Calculated properties

RbAuI2Br [No. 2]; MS2 (remark: doubtful: it includes the strain energy of another functional's geometry); E_mix (ref. RbAuI3 and RbAuBr3, both C2/m) 3.737 meV/atom
Rb2Au2IBr5 [No. 1]; PW91 (remark: doubtful: it includes the strain energy of another functional's geometry); E_mix (ref. RbAuI3 and RbAuBr3, both C2/m) -1.622 meV/atom